PBEsol predicts that the (010) surface of RaN2 (C2/c, No. 15) (thickness t = 6.7 Å) has a work function of 1.86 eV. PBEsol predicts that the (100) surface of CuBiO3 (Pnma, No. 62) (thickness t = 6.6 Å) has a work function of 5.51 eV. LDA gives the (001) surface of IrNi (I4_1/amd, No. 141) (thickness t = 7.5 Å) a work function of 5.27 eV. optB86b-vdW gives a silicon-for-gallium substitution in a sheet of Mn2Ga2Se5 (25% Si substitution) (remark: not the ground state; doubtful) a work function of 4.14 eV. r2SCAN gives the (100) surface of La3Cu (Imm2, No. 44) (thickness t = 7.2 Å) a work function of 2.86 eV. r²SCAN+SOC predicts that the (101) surface of Ta3Nb2Au (P4/mmm, No. 123) (thickness t = 12.6 Å) has a work function of 3.61 eV. r2SCAN predicts that the (101) surface of YHfNi (P4/nmm, No. 129) (thickness t = 14.6 Å) has a work function of 2.81 eV. HISS gives the (001) surface of BaPdIn (C2/m) (17.1 Å film) a work function of 2.28 eV. r2SCAN gives the (001) surface of NiFe2Se4 (C2/m, No. 12) (thickness t = 15.6 Å) (remark: doubtful) a work function of 5.07 eV. PBEsol gives a (111) slab of ThPb3 (≈11 Å thick, Pb → Bi substitution at the outermost Pb sites) a work function of 3.98 eV. PBEsol predicts that the (101) surface of Rh2AgZn3 (P4/mmm, No. 123) (thickness t = 11.5 Å) has a work function of 4.20 eV. PBEsol gives the (110) surface of Ti2MoFe (P4/mmm, No. 123) (thickness t = 4.3 Å) a work function of 4.16 eV. r2SCAN predicts that the (110) surface of VFeGa (I4mm, No. 107) (thickness t = 14.1 Å) has a work function of 4.73 eV. HSE06 gives the (001) surface of Rh6Zn5B (Immm, No. 71) (thickness t = 12.2 Å) a work function of 4.58 eV. r2SCAN gives the (110) surface of NbMnFeAl (F-43m, No. 216) (thickness t = 10.4 Å) (remark: doubtful) a work function of 4.50 eV. PBEsol+SOC gives the (001) surface of U2RhC2 (I4/mmm) (18.5 Å film) (remark: doubtful) a work function of 3.21 eV. v2-sregTM predicts that the (100) surface of CaPtPdGa2 (P4/nmm) (4.1 Å film) has a work function of 3.81 eV. PBEsol gives the (001) surface of Mg3PdAu (Cmcm, No. 63) (thickness t = 9.4 Å) a work function of 4.12 eV. HSE06 predicts that the (10-10) surface of beta-dichromium nitride (P-31m, No. 162) (thickness t = 4.1 Å) has a work function of 4.23 eV. As measured, Cr2N (P-31m) has a work function of 3.45 eV (film, ion-plasma coating, glow-discharge cleaned, contact potential difference). LDA gives the (110) surface of TiV2Ru (F-43m, No. 216) (thickness t = 8.5 Å) a work function of 4.27 eV. LDA gives the (11-20) surface of MoRhCo2 (P3m1, No. 156) (thickness t = 5.3 Å) a work function of 4.33 eV. HSE06 gives the (010) surface of Ag3SF2 (Immm, No. 71) (thickness t = 4.9 Å) (remark: doubtful) a work function of 5.62 eV. PBEsol gives the (100) surface of TaNb6Mo2 (C2/m, No. 12) (thickness t = 14.6 Å) a work function of 3.91 eV. HSEsol predicts that the (010) surface of PbSn5Te6 (C2/m, No. 12) (thickness t = 6.7 Å) (remark: doubtful) has a work function of 4.65 eV. HSE06 predicts that the (100) surface of Y2Cu2Ga (Immm, No. 71) (thickness t = 4.1 Å) (remark: doubtful) has a work function of 3.11 eV. r2SCAN gives the (100) surface of CaCl2-type platinum(IV) oxide (thickness t = 11.2 Å) a work function of 6.88 eV. HSE06 gives the (010) surface of Pt2B (Fddd) (10.7 Å film) a work function of 5.39 eV. PBEsol predicts that the (001) surface of V2Se3 (P-1) (7.8 Å film) (remark: not the ground state) has a work function of 4.85 eV. LDA gives the (110) surface of ScSbSe (P4/nmm, No. 129) (thickness t = 5.4 Å) a work function of 3.69 eV. r2SCAN predicts that the (0001) surface of Pd (palladium) (R-3m, No. 166) (thickness t = 13.6 Å) has a work function of 5.24 eV. As measured, Pd (Fm-3m) has a work function of 5.12 eV (given as minus the chemical potential of the bulk metal). r²SCAN+SOC predicts that the (111) surface of L12 TaRh3 (thickness t = 13.3 Å) has a work function of 4.95 eV. LDA gives the (110) surface of PuRu (Pm-3m, No. 221) (thickness t = 7.0 Å) (remark: doubtful) a work function of 3.44 eV.